When MoGeB in Cmcm, no. 63 is calculated with r²SCAN+rVV10, the theoretical density is 8.43 g/cm^3, the cohesive energy is 5.53 eV/atom and the N(E_F) is 0.493 per eV per atom.
We ran r²SCAN+rVV10 on Zr₂TaNb in Immm, no. 71 and found that its theoretical density is 9.51 g/cm^3, its formation energy with respect to competing phases is 171 meV/atom, its cohesive energy is 6.60 eV/atom and its N(E_F) is 1.70 per eV per atom.
We ran DFT (r2SCAN) on Rb₄Bi₅Te₁₀ in R-3m, no. 166 and found that its theoretical density is 6.04 g/cm^3, its formation energy with respect to competing phases is 42 meV/atom, its cohesive energy is 2.56 eV/atom and its N(E_F) is 0.32 per eV per atom.
We ran DFT (r2SCAN) on HfGeSe in P4/nmm, no. 129 and found that its theoretical density is 9.70 g/cm^3, its formation energy with respect to competing phases is -28 meV/atom, its cohesive energy is 5.30 eV/atom and its N(E_F) is 0.11 per eV per atom. When it is measured, the density is 9.8 g/cm³ (tetragonal, X-ray density from lattice parameters).
We ran DFT (r2SCAN) on YNi2Ge2 in I4/mmm and found that its theoretical density is 7.34 g/cm^3, its formation energy with respect to competing phases is -54 meV/atom, its cohesive energy is 4.95 eV/atom and its N(E_F) is 0.61 per eV per atom.
When SrPbTi₂O₆ in R3, no. 146 is calculated with DFT (r2SCAN), the theoretical density is 6.60 g/cm^3, the formation energy with respect to competing phases is 9 meV/atom and the cohesive energy is 6.09 eV/atom.
When HfVGe in I4/mmm is calculated with r²SCAN+rVV10, the theoretical density is 10.26 g/cm^3, the formation energy with respect to competing phases is 14 meV/atom, the cohesive energy is 5.93 eV/atom and the N(E_F) is 0.46 per eV per atom.
We ran DFT (r2SCAN) on CoAcO₃ in Pm-3m, no. 221 (no spin) and found that its theoretical density is 9.62 g/cm^3, its cohesive energy is 5.86 eV/atom and its N(E_F) is 0.128 per eV per atom.